Formula, Symmetry, Case, Theory, Average DOS within approximately ±0.4 eV of the Fermi level [states/eV per atom]
Ca4Ru4BC3, I4mm, -, SCAN, 0.497
SrMg4In8, C2/m, -, PBEsol, 0.425
MgScRh4, F-43m, "Li-on-Mg substitution (LiMg), 1 out of 4", BEEF-vdW, 0.941
hexagonal titanium diboride, -, "Ca-on-Ti substitution (CaTi), 1 out of 8", r2SCAN+SOC, 0.170